Q: What does RPBE + transition-state theory with r²SCAN vibrations give for V_Si on Si-terminated C11b WSi2(112) (topmost atoms moved to the most favorable positions found, as-cut periodicity retained) (remark: the same calculation in r2SCAN missed its lab check on pure metals' adatoms; may depend on the cell's size; this form of the face wouldn't be stable in equilibrium; may not be converged with the cell's size)?
A: The lg(δD) for surface mass transport parallel to [11-1], δD in cm³/s, T = 100 °C, stoichiometric crystal is -32.5, the lg(δD) for surface mass transport parallel to [11-1], δD in cm³/s, T = 300 °C, stoichiometric crystal is -24.4 and the lg(δD) for surface mass transport parallel to [11-1], δD in cm³/s, T = 400 °C, stoichiometric crystal is -22.2.

Q: What does HSE06 (partly with r²SCAN force constants) + T-matrix give for an interstitial O atom in zincblende GeSi (ordered model, charge q = 0) (remark: not checked against measurements; from a small supercell, whose images affect the defect strongly; the real, disordered material conducts heat much less well; rough, as an atom is too loosely held to be harmonic)?
A: The lowest phonon scattering resonance frequency (sharp or broad) from phase-shift analysis is 0.97 THz.

Task: estimate the PW6B95-D3(BJ)//ωB97X-D3(BJ) result for the product complex of the gas-phase protolysis Ir(MeCp)(cod) + N2H4 → Ir(NH2NH)(cod) + MeCpH (singlet; MeCpH: 1-methylcyclopentadiene, cod: 1,5-cyclooctadiene) (remark: not checked against measurements).
Answer: H − H(separated reactants) at 298 K 89.2 kJ mol⁻¹

Q: What does RPBE give for a threefold-coordinated Ga atom with one dangling bond and three N neighbours, near the interface between Al2O3 and Al0.25Ga0.75N(0001) (0.9 Å into the Al0.25Ga0.75N from interface 1, the Ga face, (0001), of Al0.25Ga0.75N against Al2O3, total charge 0, reaction: among the atoms of Ga-F + H2O, a step that breaks Ga-F, O-Al, Al-F and O-H and forms O-H, Al-O and Al-F) (remark: one path at one site in one model; not checked against measurements)?
A: The energy of the final configuration relative to an isolated uncharged passivated centre and one H2O molecule in vacuum is 1.15 eV.

Q: What does ωB97X-D3(BJ) give for the gas-phase ligand exchange Sc(acac)3 + BH3 → ScH(acac)2 + BH2OC(CH3)(CHC(CH3)(O)) (acac: acetylacetonate)?
A: The interatomic distance R(Sc-H) of the newly created bond in the first product is 1.82 angstrom, the Sc–H Mayer bond order in the first product (new bond) is 0.94, the Hirshfeld charge q(Sc) in the first product is 0.52 e, the B-O bond length in the second product (bond formed by the reaction) is 1.53 angstrom, the MBO(B–O) for the new bond in the second product is 1.58 and the partial atomic charge of boron in the second product (Hirshfeld method) is 0.06 e.

Task: estimate the LAK on r²SCAN geometries result for an O atom (neighbours Ga at 1.92 Å (which has 3 O), In at 2.13 Å (6 O); H at 0.982 Å; 0.98 Å from the defect) at an O vacancy with one H 3.1 Å away (charge 0; as a hydroxyl; the missing O was bonded to 1 In and 2 Ga; the metals nearest to the vacant site are Ga at 1.5 Å, Ga at 1.5 Å, Ga at 3.0 Å, In at 3.0 Å and In at 3.4 Å) in amorphous oxide of In and Ga in the atomic ratio 1:5 (remark: a learned potential made the glass; this form is never the stable one in HSE06).
Answer: s-orbital spin population in the atom's PAW sphere 0.006 electrons and p spin population ρp inside the atom's PAW sphere 0.069 electrons

Q: What does RPBE//rev-vdW-DF2 give for the reaction TiF4(g) + 4/3 NH3(g) → TiN(s) + 1/6 N2(g) + 4 HF(g) (remark: this method missed its lab check, putting depositions too far uphill)?
A: The E_elec(products) − E_elec(reactants) is 3.72 eV, the thermodynamic driving force as ΔG of reaction at 200 °C, each gas at 1 bar is 2.57 eV, the thermodynamic driving force as ΔG of reaction at 300 °C, each gas at 1 bar is 2.36 eV and the thermodynamic driving force as ΔG of reaction at 400 °C, each gas at 1 bar is 2.14 eV.

Task: estimate the r²SCAN+rVV10 on rev-vdW-DF2 geometries result for an ordered monolayer of the phosphonic acid C11H25O3P (R-PO(OH)2 → RPO3H* + H*, R = undecyl, H* on a surface anion) on bare AlN(10-10) (2.59 molecules per nm², 2 per cell) (remark: this kind of calculation missed its lab check; such changes were mostly too negative; protons moved, so the layer isn't quite the equation's product).
Answer: work function shift ΔΦ on coating (vacuum-level step, excluding band bending) 1.75 eV

Task: estimate the DFT-r2SCAN result for SrF2 (Fm-3m) (fluorite-type structure, in tension along [100], other stresses relaxed) (remark: past the first instability in r2SCAN).
Answer: volume change at 32.5% tensile strain 22.2 %, volume change at 35% tensile strain 25.0 %, volume change at 37.5% tensile strain 28.2 %, volume change at 40% tensile strain 31.7 %, volume change at 42.5% tensile strain 35.1 % and volume change at 45% tensile strain 38.7 %

Q: What does DFT-HSE06 give for Ga-vacancy-assisted migration of Ga-site Fe in zincblende gallium arsenide (path: the lowest for long-range travel, charge -3) (remark: the same calculation in r2SCAN missed its lab check)?
A: The lowest principal value of the migration dipole tensor, P_saddle − ⟨P_ground⟩ with the ground state averaged over its orientations (positive when it dilates the lattice) is -4.3 eV, the middle eigenvalue of ΔP = P_saddle − ⟨P_ground state⟩, with ⟨ ⟩ the average over orientations (positive for lattice expansion) is -2.1 eV and the max. principal value of the migration dipole tensor, transition state minus orientational average of the ground state (> 0 for expansion) is 4.1 eV.

Q: What does ωB97M-V//ωB97X-D3(BJ) give for the gas-phase protolysis SiH3N(CH3)2 + CH3CH(CH3)OH → SiH3OCH(CH3)2 + HN(CH3)2 (remark: this method missed its lab check on activation energies)?
A: The enthalpy of the singlet transition state relative to the separated reactants at 298 K is 50.8 kJ mol⁻¹.

Task: estimate the HSE06 on r²SCAN geometries result for CdSe (P63mc) (wurtzite structure, in tension along [2-1-10], other stresses relaxed) (remark: the same calculation in r2SCAN missed its lab check).
Answer: ideal tensile strength (ITS) estimate at the critical strain from r2SCAN 6.46 GPa

Q: What does DFT-HSE06 give for substitutional Ir on the Al site in Ga7AlAs8 (F-43m) (alloy with an ordered atomic arrangement) (remark: a lower state may be missing; unreliable, as a larger cell changes the relaxation energy greatly)?
A: The lattice reorganization energy λ (e⁻ capture, initial q = +1) is 0.18 eV and the avg. phonon energy (e⁻ capture at q = +1) is 20 meV.

Q: What does ωB97X-D3(BJ) give for the reactant complex of the gas-phase protolysis Ga(OH)F2 + H2O → Ga(OH)2F + HF (singlet)?
A: The Ga–F separation for the bond that undergoes scission in the reaction is 1.77 angstrom, the Ga-F MBO (bond broken on reaction) is 0.95, the H–O separation for the bond that undergoes scission in the reaction is 0.97 angstrom, the H-O MBO (bond broken on reaction) is 0.95, the Ga–O distance (bond formed in the reaction) is 2.06 angstrom and the Mayer bond order of the Ga–O bond formed in the reaction is 0.44.

Task: estimate the ωB97M-V/SMD//B3LYP-D4 result for TS2 for cleavage of the Ga–N bond of the GaN model cluster GaF2(H2O)-NHGa(OH)2(H2O) by HCl in water (3 further explicit waters, etchant at 1 mol/L, its parts already together, a path on which the metal first binds the new group; at this point: Ga-N breaks and H transfer).
Answer: Wiberg bond index (WBI) for the Ga-N bond to the departing group 0.14, charge of the central Ga in Knizia's intrinsic atomic orbital scheme 1.23 e and IAO charge on the leaving N -0.99 e

Task: estimate the DFT-r2SCAN result for an O atom (bonded to 2 Ga and 1 Zn; 3.92 Å from the defect) at interstitial H (charge +1; as a hydroxyl; nearest metals Zn at 2.4 Å, Zn at 2.5 Å, Ga at 2.6 Å, Zn at 2.7 Å and Ga at 3.0 Å) in amorphous oxide of Ga and Zn in the atomic ratio 2:1 (remark: not checked against measurements; a learned potential made the glass; includes a lasting rearrangement of the glass; without the cell's charged background, about 0.2 eV higher per unit of positive charge; with the core hole its sign may differ).
Answer: O 1s binding energy shift without final-state effects, relative to the O average in the defect-free film 0.38 eV and O 1s binding energy shift without final-state effects, relative to the same atom in the absence of the defect 0.10 eV

Q: What does HSE06 ΔSCF on r²SCAN+rVV10 geometries give for an N atom (bonded to N and C) of intact adsorbed benzotriazole on surface-hydroxylated m-ZrO2(-111) (4.5 OH_br/nm²) (θ = 0.75 nm⁻²) (remark: not checked against measurements; at best metastable, as a reacted form is lower; a bond of the surface opens)?
A: The core-level N 1s binding-energy shift (relative to N bonded to N and C in gaseous benzotriazole) is -0.75 eV.

Q: What does PBE0-D3(BJ)/SMD//B3LYP-D4 give for the aqueous cleavage of the Zr-O bond of Zr(OH)3-OZr(OH)3 (a cluster model of ZrO2) by acetic acid (3 further explicit waters, etchant at 1 mol/L, a path on which the metal first binds the new group) (remark: this method missed its lab check; the change with temperature is unreliable; the metal has fewer neighbors than in many solids, so may react far more easily than its film; the metal may hold too few waters; ωB97M-V's barriers on metals are below measured ones; forms with a further bridge, which can be much lower, were left out)?
A: The per-bond log10 TST rate (rate in s⁻¹) for 1 M etchant at T = 80 °C is 6.3.

Task: estimate the r²SCAN+rVV10 result for the etch step (*Si)3Si• + C2F6(g) → (*Si)3SiF + CF3(CF2)(g) (the dangling bond taking F from C2F6) on H-terminated Si(111) (one H per surface Si atom) (A_cell = 1.15 nm²) (remark: its k-points omit Γ, so the gap may be too wide).
Answer: E_HOMO − E_vac of the slab before reaction -5.06 eV, lowest unoccupied level of the slab relative to the vacuum level before reaction -3.96 eV and slab HOMO energy vs. vacuum after reaction, with any gas-phase product removed -5.25 eV

Q: What does r²SCAN+rVV10 with HSE06 band edges + a hydrogenic model with r²SCAN's band mass give for an interstitial Mg atom in Bi3SbTe6 (R-3m) (ordered phase of the alloy, optimal growth conditions for incorporation, Mg chemical potential -1.83 eV relative to its elemental reference) (remark: a lower state may be missing; not checked against measurements)?
A: The defect formation energy ΔHD,q (q = +1, EF = EV) is 0.79 eV and the defect formation energy ΔHD,q (q = 0, EF = EV) is 1.49 eV.

Q: What does RPBE at r²SCAN's lattice give for Si on Y's site in cubic Y2O3 (Ia-3) (charge +2, C1 but nearly C2 symmetry, local vibrational mode: the 3rd highest of 4) (remark: its lab check passed, but had no case like this)?
A: The harmonic wavenumber is 731 cm-1.

Q: What does DD-PBE0 on HSE06 geometries give for substitutional Hg on the Hf site in monoclinic hafnium oxide (P21/c) (charge -3, spin 1/2, about C1 symmetry, nucleus: O with 2 Hf at 1.93 to 2.01 Å and 1 Hg at 2.28 Å, 2.28 Å from the atom with the most spin) (remark: this charge is never the stable one)?
A: The ¹⁷O hyperfine coupling (Axx + Ayy + Azz)/3 is -78.7 MHz, the anisotropic part b of the ¹⁷O hyperfine interaction (A∥ = a_iso + 2b) is -6.76 MHz, the eQV_zz/h at the ¹⁷O nucleus is -0.53 MHz and the ∫(ρ↑ − ρ↓) dV over the atom's Voronoi cell is 0.057 electrons.

Task: estimate the HSE06+D3(BJ)//r²SCAN+rVV10 result for a supported Ag_6 cluster on a single layer of MoSe2 (most stable structure located, not reacted with the substrate) (remark: the same calculation in r2SCAN+rVV10 missed its lab check).
Answer: average adatom–adatom binding energy per atom of the cluster, isolated-adatom reference (positive = attractive) 1.01 eV, binding energy per atom relative to free atoms (positive = bound) 1.88 eV and ΔE of fission into supported clusters of size 4 and 2 2.02 eV

Q: What does HSE06 on r²SCAN geometries give for silicon on the gallium sublattice at the Ga-core 90° Shockley partial dislocation in GaSb (gallium antimonide) (F-43m) (Burgers vector 1/6⟨112⟩, line along ⟨110⟩, glide plane (111), core structure: glide set, with the double-period reconstruction, one defect per 17.3 Å of line) (remark: not checked against measurements; an electronic state is unsure)?
A: The ground-state charge of the core-segregated defect with EF at the middle of the band gap is 1 e and the thermodynamically stable defect charge state in bulk, midgap Fermi level is 1 e.